DFT results

Calculations on AcPd2Pb (space group Pmma) with r²SCAN yield a bulk modulus B of 71 GPa. With r2SCAN+U, we obtain for CoV3O9 (space group C2/c) a bulk modulus B of 41 GPa. With r2SCAN+rVV10, we obtain for Mo3InCuI8 (space group P-1) a bulk modulus B of 17 GPa. With r²SCAN, we obtain for Ta3ZnBa3KN8 (space group P21/c) a bulk modulus B of 78 GPa. Calculations on Au3PdMo4C2 (space group P-3m1) with r²SCAN yield a bulk modulus B of 199 GPa. With r2SCAN+rVV10, we obtain for SnHgCu2Te3Se (space group Cm) a bulk modulus B of 54 GPa. Calculations on Rb9ScRh8Sn12O42 (space group P-1) with r²SCAN yield a bulk modulus B of 65 GPa. Calculations on PbBaSi3O9 (space group P-6c2) with r²SCAN yield a bulk modulus B of 107 GPa. With r²SCAN, we obtain for MoPt2-type Pt2W a bulk modulus B of 316 GPa. With r²SCAN, we obtain for Ru2TaIn (space group Fm-3m) a bulk modulus B of 242 GPa. With r2SCAN+U, we obtain for V4Ca4Na5O17 (space group I-4) a bulk modulus B of 68 GPa. With r²SCAN, we obtain for Ga8In7Hf24B24 (space group P-62m) a bulk modulus B of 153 GPa. Calculations on W9S17 (space group C2/m) with r2SCAN+rVV10 yield a bulk modulus B of 59 GPa. Calculations on Co2Ni2Cu (space group P-3m1) with r²SCAN yield a bulk modulus B of 207 GPa. Calculations on CoHoC (space group P42/mmc) with r²SCAN yield a bulk modulus B of 141 GPa. Calculations on Ga3InO6 (space group P-1) with r²SCAN yield a bulk modulus B of 163 GPa. With r²SCAN, we obtain for Ga18Mg11S36 (space group P1) a bulk modulus B of 35 GPa. With r²SCAN, we obtain for TiW4C5 (space group P63/mmc) a bulk modulus B of 375 GPa. Calculations on Co4La3Si2B2Br (space group I-4m2) with GGA-PBEsol yield a bulk modulus B of 97 GPa. Calculations on LuBi2ScO8 (space group C2/c) with r²SCAN yield a bulk modulus B of 123 GPa. Calculations on Ru2AcGe2 (space group I4/mmm) with r²SCAN yield a bulk modulus B of 111 GPa. With r2SCAN+rVV10, we obtain for Ca3Sc8In3S16 (space group P63/mmc) a bulk modulus B of 54 GPa. With r²SCAN, we obtain for PdRe4Ta2Ti3 (space group P4/mmm) a bulk modulus B of 244 GPa. Calculations on Y3Si6N11 (space group P4bm) with r²SCAN yield a bulk modulus B of 153 GPa. With r2SCAN+rVV10, we obtain for In2Cd13Se16 (space group I-42m) a bulk modulus B of 43 GPa. With r²SCAN, we obtain for sodium metaphosphate (space group P-1) a bulk modulus B of 49 GPa. With r2SCAN+rVV10, we obtain for Re2V4Si4O25 (space group P-1) a bulk modulus B of 25 GPa. With GGA-PBEsol, we obtain for Al16NbLa47 (space group I4/mmm) a bulk modulus B of 45 GPa. With r²SCAN, we obtain for Bi2Ca4O (space group Pnma) a bulk modulus B of 39 GPa. With r²SCAN, we obtain for TcTa15Ba8O47F (space group P1) a bulk modulus B of 94 GPa. With r²SCAN, we obtain for Ba18NiHf8O36 (space group I4/mmm) a bulk modulus B of 117 GPa. With r²SCAN, we obtain for Cs2Ir5O10 (space group P-1) a bulk modulus B of 71 GPa.